Computed values

Within DD-r2SCAN, Rh on Hf's site in monoclinic HfO2 in P21/c (net spin 1 μB at charge -2 and 0 μB at charge -3, in a metastable form at charge -2) (remark: such values missed their lab check) is found to have a vertical photoluminescence energy for electron capture at charge -2 of 0.85 eV and an optical ionization energy (vertical) for electron detrapping from charge -3 of 2.79 eV.